First-principles data

When the reaction O-H* + ZnMe2 → O-ZnMe* + CH4 (first ligand exchange) on hydroxylated monoclinic HfO2(-111) surface bearing 2.3 terminal OH and 2.3 bridging OH per nm² (1.31 nm² surface cell) is calculated with r2SCAN+rVV10 (remark: the reference surface relaxed to a lower form), the highest occupied level of the slab (after the step, with any gaseous product gone, relative to vacuum) is -6.28 eV, the lowest unoccupied level of the slab (after the step, with any gaseous product gone, relative to vacuum) is -1.76 eV and the change in the cell's outward dipole (after the step, with any gaseous product gone, from the surface before the step) is 0.17 e Å.
We ran DFT-PBEsol on Ruddlesden-Popper Sr5Ti4O13 with Sr-site Ca substitution (x = 2/2 per formula unit) (lowest arrangement found, stress-free, space group Cc, the ideal Ruddlesden-Popper cell's axes a ≤ b) (remark: the same calculation in PBEsol on the r2SCAN+rVV10 structure missed its lab check) and found that its optical permittivity along a is 5.81, its optical permittivity along b is 5.81 and its optical permittivity along c is 5.64.
We ran ωB97M-V/C-PCM//B3LYP-D4 on the aqueous cleavage of the Mo-O bond of MoO2(OH)-OMoO2OH (a cluster model of MoO3) by OH⁻ (2 further explicit waters, etchant at 1 mol/L, hydrolysis) (remark: this method missed its lab check; the change with temperature is unreliable; the metal has fewer neighbors than in many solids, so may react far more easily than its film; the metal may hold too few waters; ωB97M-V's barriers on metals are below measured ones; forms with a further bridge, which can be much lower, were left out) and found that its log10 of the Eyring rate per bond in s⁻¹ (80 °C, 1 mol/L of etchant) is 10.7.
We ran r2SCAN+rVV10 on MoCl5 adsorbed on fluorinated rutile SnO2(110), with 4.7 terminal F and 4.7 bridging F per nm² (coverage 0.78 per nm², intact) (remark: the gap nearly closes, so it's sensitive to the cell and method) and found that its net Bader charge on the adsorbate is 0.50 e, its vacuum level shift on adsorption is -1.44 eV and its magnitude of the adsorbate's Hirshfeld spin moment is 0.43 μB.
We ran rev-vdW-DF2 on an ordered monolayer of the carboxylic acid C12H25NO2 (R-COOH → RCOO* + ½ H2, R = 11-aminoundecyl) on bare Ru(0001) surface (molecular coverage 5.29 nm⁻², 1 per periodic cell) and found that its number of gauche bonds in the tails is 0 per cell, its mean number of bonds to the surface is 2 per molecule and its mean bond length from the molecule's O to the surface's Ru is 2.10 Å.
When cubic strontium fluoride (Fm-3m) (CaF2-type, under uniaxial tensile stress along [111]) is calculated with DFT-r2SCAN, the Young's modulus (at small strain) is 86 GPa.
When an In atom (bonded to 5 O at 2.07 to 2.33 Å) in amorphous In-Ga-Zn-O (In:Ga:Zn = 4:1:1) (quenched, defect-free, sample ID 7) is calculated with r2SCAN with semicore states (remark: such values missed their lab check, which had only other elements; a learned potential made the glass), the quadrupole coupling C_Q of ¹¹⁵In is 91 MHz.
We ran DFT-PBEsol on diffusion of the Si self-interstitial along the coincidence interface of B20 CoSi(001) with Ti(0001) (6:15 lattice match, 0° rotation, strains of 3.4% and -0.5% in Ti) (remark: the same calculation in r2SCAN missed its lab check; an idealized interface; metastable, as the host can rebuild around the defect; not relaxed in its magnetic state; may depend on the cell's width; the interface was relaxed in a higher electronic state) and found that its migration barrier (along [100]) is 2.27 eV.
We ran r2SCAN-D4/SMD//B3LYP-D4 on Ge–Ge bond oxidation in GeH(GeH3)2-GeH3 (a germanium cluster model) by H2SO5 in aqueous solution (1 mol dm⁻³ preassociated etchant, 3 further water molecules treated explicitly, oxidation in one elementary step) (remark: this method missed its lab check; B3LYP-D4 and ωB97M-V disagree, so the saddle may be misplaced; ωB97M-V's barriers for Ge and SiGe are far above those from measured etch rates) and found that its Gibbs energy barrier at 25 °C (largest rise from the reactants or any minimum reached first) is 83.2 kJ/mol and its log10 of the Eyring rate per bond in s⁻¹ (25 °C, 1 mol/L of preassociated etchant) is -1.8.
When SiHCl3* scission to SiCl3* + H* over Ni-terminated δ-phase Ni2Si (100) (lattice axes b < a < c) carrying 5.7 preadsorbed CO per nm² (1.05 nm² surface supercell) is calculated with RPBE//rev-vdW-DF2 (remark: the layer rearranges into a higher form than its reference, and a lower one may exist; it may split as it lands; the reactant is unbound in this method, so this means little), the activation barrier from the adsorbed reactant is 0.09 eV.
We ran r2SCAN with half a core hole on an O atom (neighbours Ga at 1.81 Å (which has 4 O), Zn at 1.89 Å (4 O), In at 2.17 Å (5 O)) in amorphous In-Ga-Zn-O (In:Ga:Zn = 1:3:2) (pristine structure from quench run 7, 1 eV line broadening, absolute energy scale set by the measured peak of ZnO) (remark: such values missed their lab check; a learned potential made the glass) and found that its onset of the O K-edge absorption (where the cross-section reaches 0.25 Mb) is 531.85 eV, its centroid of the O K-edge absorption (over 528 to 548 eV) is 538.83 eV and its peak energy of the O K-edge absorption (the only peak) is 537.4 eV.
When the reaction Rh(EtCp)(chd)* → Rh(cyclo[CH2CHCHCHCHCH])(EtCp)* + H* on Rh(111) precovered with 1.3 (EtCp) per nm² (1.57 nm² cell, chd: 1,3-cyclohexadiene) is calculated with harmonic transition-state theory on optB88-vdW//rev-vdW-DF2 (remark: the same calculation in rev-vdW-DF2 missed its lab check on clean surfaces' barriers; any barrier to entering the layer is left out; may be too fast, as any rise to the separated fragments isn't counted), the log10 of the reaction probability per collision from the gas (300 °C, if the layer doesn't block it) is 0.0.